Formula  Space group  System  Functional  Remark  Result
HfO2  Pca21  Sc on Hf's site next to Ta on Hf's site, charge -1, spin 1/2, about C1 symmetry, nucleus: Hf with 7 O at 2.03 to 2.26 Å, 3.41 Å from the atom with the most spin  hybrid DFT (HSE06)  the electron may be partly the host's own  Voronoi atomic spin population ρ 0.007 electrons; atomic d spin population ρ_d (PAW sphere) 0.006 electrons
4H-silicon carbide  -  Cl_C–Al_Si center, 4H polytype, charge +1, spin 1/2, on the hexagonal site of C and the hexagonal site of Si, about Cs symmetry, nucleus: C with 4 Si at 1.83 to 1.91 Å, 1.83 Å from the atom with the most spin  r2SCAN on HSE06 geometries  -  Voronoi atomic spin population ρ 0.026 electrons